Calculated properties

We ran r²SCAN on HSE06 geometries on a Ru interstitial in monoclinic HfO<sub>2</sub> (charge +2, spin 1, about Ci symmetry, nucleus: O with 1 Ru at 2.00 Å and 3 Hf at 2.12 to 2.22 Å, 2.0 Å from the atom with the most spin, mean of 2 alike) (remark: the ground state is unsure) and found that its e²qQ/h for ¹⁷O is -3.20 MHz and its integrated spin magnetization in the atom's Voronoi volume is 0.056 electrons.